Calculated properties

With r2SCAN+rVV10, we obtain for triclinic Nb$_{2}$TaLiO$_{8}$ (space group P-1) an average volume per atom of 11.3 A^3/atom.